Calculated properties

## OH/H-terminated Si(100)-(2×1) (one of each per dimer, all OH on the same side of the dimer row), C atom (in a molecule with no bond to the surface; bonded to H, O and C) of intact adsorbed benzaldehyde, coverage 0.85 per nm²
HSE06 ΔSCF on r2SCAN+rVV10 geometries results
remark: its lab check passed, but had no case like this; the surface is metastable, as it has a lower form; at best metastable, as a reacted form is lower; less sure, as electrons probably drifted into a level that the hole pulls down; a charge-transfer final state, so the main line may lie higher
core-level C 1s binding energy (from the vacuum level of the adsorbate-free surface, calibrated to one measured line): 291.68 eV

## hydroxylated (010) surface of β-Ga2O3 with OH densities of 5.8 nm⁻² (terminal) and 5.8 nm⁻² (bridging), C atom (bonded to 3 H and O) of intact adsorbed MeOH, coverage 0.73 per nm²
HSE06 ΔSCF on r2SCAN+rVV10 geometries results
remark: its lab check passed, but had no case like this
core-level C 1s binding energy (from the vacuum level of the adsorbate-free surface, calibrated to one measured line): 292.00 eV

## TaN(100) (cubic, clean, distorted), C atom (bonded to H, C and S, and to Ta of the surface; one of 2 alike) of intact adsorbed thiophene, coverage 0.65 per nm²
RPBE ΔSCF on r2SCAN+rVV10 geometries results
remark: its lab check passed, but had no case like this; the thin slab distorts; the surface is metastable, as it has a lower form; the slab is probably too thin, so it may be 0.4 eV off
core-level C 1s binding energy (from the Fermi level, calibrated to one measured line): 284.62 eV

## bare Ir(111), C atom (bonded to H and 2 C, and to Ir of the surface; C-C 1.44 to 1.48 Å, C-surface Ir 2.23 Å) of intact adsorbed RuCp2, coverage 0.98 per nm²
PBEsol ΔSCF on r2SCAN+rVV10 geometries results
remark: its lab check passed, but had no case like this; partly dissociated, with a bond stretched by over 18%; at best metastable, as a reacted form is lower
core-level C 1s binding energy (from the Fermi level, calibrated to one measured line): 284.32 eV

## a-SiO2 (4.1 OH/nm²), C atom (in C2H8NSi; bonded to 2 H, N and C) of the adsorbed product of the step O-SiH2(NEt2)* → O-SiH2(NHEt)* + CH2=CH2 (earlier: SiH2(NEt2)2 binds at O-H and loses NEt2 as HNEt2), coverage 0.69 per nm²
r2SCAN ΔSCF on r2SCAN+rVV10 geometries results
remark: its lab check passed, but had no case like this; one small patch, and a learned potential made the glass; the surface is metastable, as it has a lower form; the product may have lower forms
core-level C 1s binding energy (from the vacuum level of the adsorbate-free surface, calibrated to one measured line): 291.55 eV

## bare Al(111) slab, C atom (bonded to 3 F and C; one of 2 alike) of intact adsorbed hexafluoroacetylacetone (enol), coverage 0.91 per nm²
RPBE ΔSCF on r2SCAN+rVV10 geometries results
remark: its lab check passed, but had no case like this
core-level C 1s binding energy (from the Fermi level, calibrated to one measured line): 291.77 eV

## bare monoclinic-phase HfO2 (-111) substrate, C atom (in C9H17N2Zr; bonded to 3 H and N; 1.7 Å above the adsorbate-free surface's top heavy atom; one of 3 alike) of the adsorbed product of the step ZrCp(NMe2)3 → Zr(C5H5)(NMe2)2* + NMe2*, coverage 0.76 per nm²
r2SCAN ΔSCF on r2SCAN+rVV10 geometries results
remark: its lab check passed, but had no case like this; the product may have lower forms
core-level C 1s binding energy (from the vacuum level of the adsorbate-free surface, calibrated to one measured line): 290.68 eV

## bare Ru(0001) slab, C atom (bonded to O and Cr; one of 3 alike) of intact adsorbed Cr(CO)6, coverage 0.99 per nm²
PBEsol ΔSCF on r2SCAN+rVV10 geometries results
remark: its lab check passed, but had no case like this; at best metastable, as a reacted form is lower
core-level C 1s binding energy (from the Fermi level, calibrated to one measured line): 286.13 eV

## OH-terminated m-ZrO2(-111) (4.5 bridging OH nm⁻²), C atom (bonded to 3 H and In, and to Zr of the surface) of intact adsorbed InMe3, coverage 0.75 per nm²
r2SCAN ΔSCF on r2SCAN+rVV10 geometries results
remark: its lab check passed, but had no case like this; a bond of the surface opens
core-level C 1s binding energy (from the vacuum level of the adsorbate-free surface, calibrated to one measured line): 288.09 eV

## a-Ta2O5 (4.7 OH/nm²), C atom (bonded to 3 H and C) of intact adsorbed EtSH, coverage 0.79 per nm²
PBEsol ΔSCF on r2SCAN+rVV10 geometries results
remark: its lab check passed, but had no case like this; one small patch, and a learned potential made the glass; the surface is metastable, as it has a lower form
core-level C 1s binding energy (from the vacuum level of the adsorbate-free surface, calibrated to one measured line): 289.57 eV

## bare Mo(110), C atom (bonded to 3 C, and to Mo of the surface) of intact adsorbed (2,4-dimethylpentadienyl)(ethylcyclopentadienyl)ruthenium, coverage 0.89 per nm²
r2SCAN ΔSCF on r2SCAN+rVV10 geometries results
remark: its lab check passed, but had no case like this; partly dissociated, with a bond stretched by over 18%
core-level C 1s binding energy (from the Fermi level, calibrated to one measured line): 284.08 eV

## bare Cu(100), C atom (bonded to H and 2 C, and to Cu of the surface; one of 3 alike) of intact adsorbed Ru(EtCp)2, coverage 0.99 per nm²
PBEsol ΔSCF on r2SCAN+rVV10 geometries results
remark: its lab check passed, but had no case like this; partly dissociated, with a bond stretched by over 18%
core-level C 1s binding energy (from the Fermi level, calibrated to one measured line): 284.33 eV

## W(110), with half a layer of O in threefold hollows (2×1), C atom (in C2H5S; bonded to 3 H and C) of reacted EtSH (split into C2H5S (on W) and H (on W)), coverage 0.88 per nm²
RPBE ΔSCF on r2SCAN+rVV10 geometries results
remark: its lab check passed, but had no case like this; other products may be lower
core-level C 1s binding energy (from the Fermi level, calibrated to one measured line): 284.92 eV

## SiO2/Si(001), added C atom (bonded to 3 H at 1.08 to 1.09 Å and 1 Si at 1.86 Å; 0.7 Å into the amorphous SiO2 from the interface) at a Si dangling bond (backed by three Si, a model of the Pb1 centre) with added CH3 (charge 0; 0.5 Å into the amorphous SiO2 from the interface) in a stack
r2SCAN ΔSCF on HSE06 geometries results
remark: atoms' shifts narrowly missed their lab check; one small model of the interface
core-level C 1s binding energy (from the valence band maximum of Si, calibrated to one measured line): 283.31 eV

## hydroxylated α-Al2O3(0001) surface with 15.3 bridging OH groups per nm², C atom (bonded to 3 H and C; one of 5 alike) of intact adsorbed Ta(OEt)5, coverage 0.73 per nm²
r2SCAN ΔSCF on r2SCAN+rVV10 geometries results
remark: its lab check passed, but had no case like this
core-level C 1s binding energy (from the vacuum level of the adsorbate-free surface, calibrated to one measured line): 289.46 eV

## hydroxylated (001) surface of anatase TiO2 with 4.7 terminal OH groups per nm², C atom (bonded to 2 H and 2 C) of intact adsorbed Si(nPr)Cl3, coverage 0.78 per nm²
PBEsol ΔSCF on r2SCAN+rVV10 geometries results
remark: its lab check passed, but had no case like this; the real surface's full reconstruction is left out
core-level C 1s binding energy (from the vacuum level of the adsorbate-free surface, calibrated to one measured line): 289.90 eV

## GaN(0001) with three NH2 and one NH3 per four outermost Ga atoms, one on each, C atom (in C5HF6O2, which has no bond to the surface; bonded to 3 F and C; one of 2 alike) of reacted hexafluoroacetylacetone (enol) (split into C5HF6O2 (with no bond to the surface) and H (on N)), coverage 0.95 per nm²
r2SCAN ΔSCF on r2SCAN+rVV10 geometries results
remark: its lab check passed, but had no case like this; the slab has an unscreened polarization field; the slab's own field lowers the top's lines by roughly 0.2 eV against the substrate's; other products may be lower
core-level C 1s binding energy (from the vacuum level of the adsorbate-free surface, calibrated to one measured line): 296.03 eV

## bare Pd(111) slab, C atom (bonded to H and 2 C, and to Pd of the surface; one of 5 alike) of intact adsorbed aniline, coverage 0.95 per nm²
r2SCAN ΔSCF on r2SCAN+rVV10 geometries results
remark: its lab check passed, but had no case like this
core-level C 1s binding energy (from the Fermi level, calibrated to one measured line): 284.31 eV

## Si0.5Ge0.5(100)-(2×1), with one H on each dimer atom, C atom (in C4H13N2Si; bonded to 3 H and N; one of 4 alike) of the adsorbed product of the step Si-H* + SiH(NMe2)3 → Si-SiH(NMe2)2* + HNMe2, coverage 0.82 per nm²
PBEsol ΔSCF on r2SCAN+rVV10 geometries results
remark: its lab check passed, but had no case like this; one random arrangement of the alloy; the product may have lower forms
core-level C 1s binding energy (from the vacuum level of the adsorbate-free surface, calibrated to one measured line): 290.36 eV

## bare zinc-blende ZnS(110), C atom (bonded to 3 H and N; one of 2 alike) of intact adsorbed SiMe3(NMe2), coverage 0.82 per nm²
HSE06 ΔSCF on r2SCAN+rVV10 geometries results
remark: its lab check passed, but had no case like this
core-level C 1s binding energy (from the vacuum level of the adsorbate-free surface, calibrated to one measured line): 290.96 eV

## bare Ta(110) slab, C atom (in C2H5Al; bonded to 2 H and Al, and to 3 Ta of the surface) of reacted AlMe3 (split into C2H5Al (on Ta), H (on Ta) and CH3 (on Ta)), coverage 0.81 per nm²
RPBE ΔSCF on r2SCAN+rVV10 geometries results
remark: its lab check passed, but had no case like this; other products may be lower
core-level C 1s binding energy (from the Fermi level, calibrated to one measured line): 283.51 eV

## bare Co(0001) slab, C atom (bonded to 3 H and Al) of intact adsorbed AlMe2Cl, coverage 1.19 per nm²
RPBE ΔSCF on r2SCAN+rVV10 geometries results
remark: its lab check passed, but had no case like this; partly dissociated, with a bond stretched by over 18%; at best metastable, as a reacted form is lower; the hole is probably overscreened in this small cell
core-level C 1s binding energy (from the Fermi level, calibrated to one measured line): 283.61 eV

## bare Rh(111) slab, C atom (bonded to 3 H and C; one of 3 alike) of intact adsorbed dicobalt hexacarbonyl tert-butylacetylene, coverage 1.01 per nm²
PBEsol ΔSCF on r2SCAN+rVV10 geometries results
remark: its lab check passed, but had no case like this; partly dissociated, with a bond stretched by over 18%; at best metastable, as a reacted form is lower; a charge-transfer final state, so the main line may lie higher
core-level C 1s binding energy (from the Fermi level, calibrated to one measured line): 284.03 eV

## Cu2O(111) (clean surface), C atom (in C8H21N2Si; bonded to 3 H and C, and to Cu of the surface) of reacted SiH2(NHtBu)2 (split into C8H21N2Si (on Cu and O) and OH (with O from the slab, with no bond to the surface)), coverage 0.81 per nm²
HSE06 ΔSCF on r2SCAN+rVV10 geometries results
remark: its lab check passed, but had no case like this; another termination may be more stable; the surface is metastable, as it has a lower form; includes a rearrangement of the slab; other products may be lower
core-level C 1s binding energy (from the vacuum level of the adsorbate-free surface, calibrated to one measured line): 290.24 eV

## AlN(10-10) (clean surface), C atom (bonded to 2 H, N and C; C-N 1.45 Å, C-C 1.53 Å; one of 3 alike) of intact adsorbed Hf(NEtMe)4, coverage 0.59 per nm²
r2SCAN ΔSCF on r2SCAN+rVV10 geometries results
remark: its lab check passed, but had no case like this; partly dissociated, with a bond stretched by over 18%; at best metastable, as a reacted form is lower
core-level C 1s binding energy (from the vacuum level of the adsorbate-free surface, calibrated to one measured line): 291.00 eV

## bare Pt(111) slab, C atom (in C11H10Co2O5; bonded to O and Co, and to Pt of the surface; one of 3 alike) of the adsorbed product of the step CCTBA → CO* + C11H10Co2O5* (CCTBA dissociates at its Co-C bond), coverage 0.94 per nm²
r2SCAN ΔSCF on r2SCAN+rVV10 geometries results
remark: its lab check passed, but had no case like this; the program warned about the relaxation's electronic state; the product may have lower forms
core-level C 1s binding energy (from the Fermi level, calibrated to one measured line): 285.75 eV

## TiN(100) (clean surface), C atom (in C11H10Co2O5; bonded to 2 C and 2 Co) of the adsorbed product of the step CCTBA → CO* + C11H10Co2O5* (CCTBA dissociates at its Co-C bond), coverage 0.86 per nm²
r2SCAN ΔSCF on r2SCAN+rVV10 geometries results
remark: its lab check passed, but had no case like this; the product may have lower forms; a charge-transfer final state, so the main line may lie higher
core-level C 1s binding energy (from the Fermi level, calibrated to one measured line): 284.41 eV

## hydroxylated (0001) surface of wurtzite ZnO with 5.6 bridging OH groups per nm², C atom (bonded to O and 2 C) of intact adsorbed acetylacetone (enol), coverage 0.92 per nm²
r2SCAN ΔSCF on r2SCAN+rVV10 geometries results
remark: the slab has an unscreened polarization field; the slab's own field lowers the top's lines by roughly 0.2 eV against the substrate's; at best metastable, as a reacted form is lower; a bond of the surface opens; less sure, as electrons probably drifted into a level that the hole pulls down
core-level C 1s binding energy (from the vacuum level of the adsorbate-free surface, calibrated to one measured line): 289.87 eV

## bare NiSi(010), in the setting Pnma, whose b is the shortest axis, C atom (bonded to 3 H and C; 2.9 Å above the adsorbate-free surface's top heavy atom; one of 2 alike) of intact adsorbed SiH2(NEt2)2, coverage 0.44 per nm²
r2SCAN ΔSCF on r2SCAN+rVV10 geometries results
remark: its lab check passed, but had no case like this; the thin slab distorts; the surface is metastable, as it has a lower form
core-level C 1s binding energy (from the Fermi level, calibrated to one measured line): 284.98 eV

## hydroxylated cubic bixbyite In2O3(111) (3.4 bridging OH/nm²), C atom (in C9H17N2Zr; bonded to 3 H and N; 0.9 Å above the adsorbate-free surface's top heavy atom) of the adsorbed product of the step O-H* + ZrCp(NMe2)3 → O-Zr(C5H5)(NMe2)2* + HNMe2, coverage 0.56 per nm²
PBEsol ΔSCF on r2SCAN+rVV10 geometries results
remark: its lab check passed, but had no case like this; the product may have lower forms
core-level C 1s binding energy (from the vacuum level of the adsorbate-free surface, calibrated to one measured line): 290.24 eV

## amorphous Si3N4 with 4.3 NH2 and 4.3 NH per nm², C atom (in a molecule with no bond to the surface; bonded to 3 H and C; one of 2 alike) of intact adsorbed iPrOH, coverage 0.86 per nm²
HSE06 ΔSCF on r2SCAN+rVV10 geometries results
remark: its lab check passed, but had no case like this; one small patch, and a learned potential made the glass; the surface is metastable, as it has a lower form
core-level C 1s binding energy (from the vacuum level of the adsorbate-free surface, calibrated to one measured line): 289.20 eV

## clean (001) face of TiSi2 in the C54 structure, C atom (bonded to 2 F and 2 C; one of 4 alike) of intact adsorbed octafluorocyclobutane, coverage 0.64 per nm²
RPBE ΔSCF on r2SCAN+rVV10 geometries results
remark: its lab check passed, but had no case like this; the thin slab distorts; the surface is metastable, as it has a lower form; at best metastable, as a reacted form is lower
core-level C 1s binding energy (from the Fermi level, calibrated to one measured line): 290.54 eV